First-principles data

formula  symmetry  system  functional  remark  result
cubic Y2O3  Ia-3  vanadium (V, which isn't a vacancy) on Y's site, on the 24d site with 6 O neighbours at a mean 2.28 Å  r2SCAN  -  QTAIM charge of the V atom with the defect in the +2 charge state 2.32 e; QTAIM charge of the V atom with the defect in the +1 charge state 2.16 e; QTAIM charge of the V atom with the defect in the 0 charge state 1.92 e; QTAIM charge of the V atom with the defect in the -1 charge state 1.51 e
Al₃Ti  I4/mmm, tetragonal  titanium self-interstitial, tetragonal D0_22-ordered, space group I4/mmm (No. 139)  r2SCAN + transition-state theory with r2SCAN vibrations  this method missed its lab check on diffusion in compounds; its lowest form is Ti on Al's site plus Al interstitial; uses lower magnetic states in which it wasn't relaxed  log10 of the defect diffusion coefficient along the c axis in cm²/s at 300 °C -19.2
4-layer WSe₂ with AbA CaC AbA BaB stacking  -  site letters run upward through the stack, cations lowercase and anions uppercase  rev-vdW-DF2  not checked against measurements  computed Eg 1.09 eV
methylated amorphous SiO2 (a model of SiOCH), with 2.8 Si-CH3 and 1.4 OH per nm²  -  reaction OH* + BuCCH → C6H9* + H2O (BuCCH = 1-hexyne), 1.45 nm² cell, gas at 10 Pa  transition-state theory on ωB97M-V//r2SCAN+rVV10  r2SCAN+rVV10 missed its lab check on sticking probabilities; one patch of a glass that a learned potential made; the slab may have a lower form; with estimated vibrations  log10 of the site-normalised net rate (s⁻¹) at 150 °C, parallel reactions not considered -21.7; log10 of the site-normalised net rate (s⁻¹) at 250 °C, parallel reactions not considered -17.8; log10 of the site-normalised net rate (s⁻¹) at 350 °C, parallel reactions not considered -15.1; log10 of the site-normalised net rate (s⁻¹) at 450 °C, parallel reactions not considered -13.1
Ru2Si  Pnma  free-standing 0.99 nm thick (001) film, 16 atomic layers, both faces Si-terminated and cut 0.24 Å above the next Ru layer, 300 K, current along [010]  RPBE on rescaled r2SCAN geometries  not checked against measurements  ballistic electrical conductance per unit transverse length 8.81 G₀/nm; conductance per unit cross-section in the ballistic limit 0.685 ×10¹⁵ S/m²; Sharvin conductance per unit area relative to the bulk value 0.928; CRTA conductivity divided by the bulk value at identical τ 0.839
CNH2 adsorbed on Al/Ir-terminated IrAl(110)  -  -  rev-vdW-DF2  -  Bader net charge Q_ads -0.19 e; work function change upon adsorption at one adsorbate per 1.02 nm² -0.96 eV; maximum harmonic vibrational wavenumber of the adsorbate 3509 1/cm
gas-phase ion-pair formation e⁻ + (CH2SiH2)3 → C3H11Si3⁺ (SMILES [CH]1[SiH2]C[SiH2]C[SiH2]1) (rearranged) + H⁻ + e⁻  -  parent molecule: 1,3,5-trisilacyclohexane  ωB97M-V//ωB97X-D3(BJ)  not checked against measurements  thermodynamic threshold energy at 0 K 9.22 eV
MeOH adsorbed on hydroxylated wurtzite ZnO(0001), with 5.6 bridging OH per nm²  -  adsorbed without dissociation, 0.92/nm²  ωB97M-V//r2SCAN+rVV10  not checked against measurements; the slab has an unscreened polarization field; a bond of the surface opens  E_slab+ads − E_slab − E_ads,free -1.20 eV
reaction Ti(CH3CH(CH3)O)4(NH3)* → Ti(CH3CH(CH3)O)4(NH2)* + H* on N/Ti-terminated TiN(100)  -  -  optB88-vdW//rev-vdW-DF2  the same calculation in rev-vdW-DF2 missed its lab check; the barrier may be too low, as DFT didn't follow the whole path  activation barrier relative to the adsorbed reactant 2.40 eV
acid hydrolysis of the Si–N bond in the silicon nitride cluster model SiF₃-N(SiH₃)₂ by H₃O⁺ in aqueous solution  -  3 additional explicit H₂O, etchant at 1 mol L⁻¹, associative reaction path  ωB97M-V/C-PCM//B3LYP-D4  this method missed its lab check  TS4 Gibbs energy ΔG referenced to the separate reactants at 25 °C (Si–N bond rupture) 49.1 kJ mol⁻¹; ΔG of the product complex vs. separated reactants (25 °C) 6.8 kJ mol⁻¹
gas-phase reaction TiCp(OMe)3 → TiCpH(OMe)2 + HCHO  -  -  r2SCAN-D4//PBE0-D3(BJ)  not checked against measurements  298 K reaction enthalpy 226.0 kJ mol⁻¹
Ta₂Si  I4/mcm, tetragonal  Ta_Si-V_Si pair  RPBE  the same calculation in r2SCAN missed its lab check on diffusion in compounds  E_f,eff (300 °C, stoichiometric composition) 4.88 eV
Pca2₁ Hf₀.₅Zr₀.₅O₂ with 6.25% Zn on cation sites, compensated by vacancies on 3.12% of O sites  -  all stresses relaxed to zero, one SQS model Hf₁₅Zr₁₅Zn₂O₆₂, homogeneous (not domain-wall) switching with polar and spacer layers swapped  r2SCAN+rVV10  not checked against measurements  ferroelectric switching barrier 51.0 meV per formula unit; relative energy of the reversed state (initial state = 0, dopants not redistributed) 38.4 meV per formula unit; switched charge density along c divided by two (Ps) 45.0 μC/cm²
the gas-phase dissociation MgClI⁺ → MgI⁺ + Cl  -  -  ωB97M-V//ωB97X-D3(BJ)  not checked against measurements  D(0 K) 2.50 eV
monoclinic (P21/c) HfO2 with Al on 6.25% of the cation sites and compensating vacancies on 1.56% of the O sites  -  stress-free, one quasi-random Hf30Al2O63 cell  r2SCAN+rVV10  -  effective coordination of Al atoms 5.2; mean bond distance of Al to its bonded neighbours 1.924 Å; effective coordination of Hf atoms 6.6; mean bond distance of Hf to its bonded neighbours 2.118 Å; effective coordination of O atoms 3.3; mean bond distance of O to its bonded neighbours 2.106 Å
hydroxylated monoclinic ZrO2(-111), with 4.5 bridging OH per nm²  -  inhibitor layer of 3-hexyne (bound by hexyne + H* → C6H11*), 1.33 nm² cell  optB88-vdW//r2SCAN+rVV10  r2SCAN+rVV10 missed its lab check on layers' densities and losses; sensitive to the site; this layer may not form  number of molecules per unit area at saturation (until sites run out or further molecules gain over 0.5 eV less than the first) 3.0 molecules per nm²